DFT results

Task: estimate the ωB97M-V/SMD//B3LYP-D4 with 12 explicit outer waters result for [MoCl(OH)4(H2O)]− in water (six-coordinate octahedral, total spin 1).
Answer: summed IAO partial charge of the outer waters -0.25 e

Q: What does r²SCAN+rVV10 give for Ce-substituted Hf0.5Zr0.5O2 (monoclinic, P21/c) with a Ce cation fraction of 6.25% (in-plane cell vectors of the polar phase's (111) plane scaled by +3% biaxial strain, own orientation of lowest energy, one special quasi-random Hf15Zr15Ce2O64 cell)?
A: The effective number of nearest neighbors of Ce is 6.6, the average bond length of Ce is 2.256 angstrom, the effective number of nearest neighbors of Hf is 6.7, the average bond length of Hf is 2.134 angstrom, the effective number of nearest neighbors of Zr is 6.7 and the average bond length of Zr is 2.147 angstrom.